ordered MgS0.5Te0.5 [I-42d, no. 122]
functional: DFT-HSE06
calculated widest gap near the Fermi level: 3.354 eV
calculated gap between filled and empty levels: 3.354 eV

chalcopyrite MgSiP2 [I-42d, no. 122], Rh_Si defect, sublattice concentration 1/10
functional: DFT-HSE06
remark: doubtful: it includes the strain energy of another functional's geometry
substitution energy: 1.62 eV

CaAuIn [Pnma], (100) surface, 10.9 Å film
functional: DFT-r2SCAN
surface energy: 0.90 J/m2

BN [F-43m, no. 216], Sn_B defect, sublattice concentration 1/27
functional: DFT-HSE06
calculated widest gap near the Fermi level: 5.376 eV
calculated gap between filled and empty levels: 0.000 eV
observed: undoped BN (cubic, F-43m): band gap = 6.0 eV

half-Heusler TiPtGe, Ru_Ti defect, sublattice concentration 1/8
functional: DFT (LDA)
remark: doubtful: the moment doesn't fit the electron count, so bands are partly filled on this k-mesh
net spin moment of the cell: 2.522 μB
largest spin moment on one atom: 1.109 μB

PuIr2Si2 [P4/nmm], (100) surface, 8.2 Å film
functional: DFT-r2SCAN
remark: not the ground state
density of states within about 0.2 eV of the Fermi level: 0.792 states/eV per atom
spin polarisation near the Fermi level: 45.27 %
largest spin moment on one atom: 5.020 μB

MgAl2Se4 [P-42m], neutral Mg vacancy, 28-atom cell
functional: B1WC
calculated gap between filled and empty levels: 1.410 eV
net spin moment of the cell: 2 μB
largest spin moment on one atom: 0.287 μB

AuInSb [P3m1, no. 156]
functional: PET-OMAD-S (machine-learned potential)
formation energy: -0.05 eV/atom

Zn2SiO4 [R-3], Sb substituting for Zn (site 2 of 2), 1 in 12
functional: TASK
remark: doubtful: differences from other cells or methods may come from unequal k-meshes, smearings or other settings
largest spin moment on one atom: 0.341 μB

Ca2HfPbO6 [P21/c, no. 14], (010) surface plane, film 11.6 angstroms in thickness
functional: r2SCAN+rVV10
remark: doubtful: it includes the strain energy of another functional's geometry
surface energy: 1.49 J/m2

Sc8Fe2InGa5 [I4/mmm, no. 139]
functional: r2SCAN+rVV10
volume: 17.9 Å³/atom

Ni2InO4 [I41/amd, no. 141], Cu_Ni defect, sublattice concentration 1/8
functional: DFT-r2SCAN
remark: doubtful
substitution energy: 1.10 eV

rocksalt CdSe, Hf_Cd defect, doped with 12.5% hafnium
functional: DFT-r2SCAN
lattice constant a: 5.718 Å
mean distance from the doped site to its 6 nearest neighbours: 2.727 Å
change in volume per atom: 1.728 %

Bi2SSe2 [R3m, no. 160], 2D slab, 2 monolayers
functional: optB86b-vdW
remark: doubtful
ionization energy: 6.40 eV

Ca2Ta2O7 [Fd-3m, no. 227]
functional: DFT-HSE06
calculated widest gap near the Fermi level: 3.716 eV
calculated gap between filled and empty levels: 3.716 eV

BaPbZr2O6 [Cm, no. 8], Cl_O defect (site 2 of 4), sublattice concentration 1/24
functional: rev-vdW-DF2
calculated widest gap near the Fermi level: 3.288 eV
calculated gap between filled and empty levels: 0.000 eV

Pt2CuAl [P4/mmm, no. 123], Li_Cu defect, sublattice concentration 1/8
functional: SG4
density of states within about 0.4 eV of the Fermi level: 0.227 states/eV per atom

MnFe2Co8Ni [Cmm2, no. 35]
functional: HSE12
density of states within about 0.4 eV of the Fermi level: 0.195 states/eV per atom
spin polarisation near the Fermi level: -7.98 %
largest spin moment on one atom: 3.780 μB

BiSbSe2Te [P-1, no. 2], Br_Se defect (next to 2 Bi and 1 Sb), sublattice concentration 1/12
functional: rVV10
substitution energy: -0.40 eV

Rb2ThSnS4 [P2/m, no. 10], Sr_Rb defect (site 2 of 2), sublattice concentration 1/8
functional: DFT-HSE06
remark: doubtful: it includes the strain energy of another functional's geometry
substitution energy: 0.22 eV

Pb2Sn2TeS3 [P4/mmm, no. 123]
functional: MS1
remark: doubtful: the cell and its end members may not have kept one structure
energy of mixing from PbSnS2 and PbSnTe2 in the P4/mmm structure: 74.48 meV/atom

ZnIn3AsTe4 [P1, no. 1], Cu_Zn defect, sublattice concentration 1/4
functional: SG4
remark: doubtful: it includes the strain energy of another functional's geometry
substitution energy: 1.01 eV

InGa2Te2Se [Cm, no. 8]
functional: rev-vdW-DF2
hole mass (harmonic mean over directions): 0.430 m_e

Rb2K2CdBi2 [R-3m, no. 166], Tl_Cd defect, sublattice concentration 1/4
functional: DFT-HSE06
calculated widest gap near the Fermi level: 0.509 eV
calculated gap between filled and empty levels: 0.000 eV